* Na$_{3}$AsSe$_{3}$ in P2$_{1}$3, cubic: r²SCAN+rVV10 bulk elastic modulus 23 GPa
* Ti$_{4}$Ga$_{2}$CO in P$\bar{3}$m1, trigonal: r²SCAN bulk elastic modulus 159 GPa
* CaYCuSi$_{3}$ in Fmmm, orthorhombic: r²SCAN bulk elastic modulus 89 GPa
* BaNi in R-3m: r²SCAN+rVV10 bulk elastic modulus 22 GPa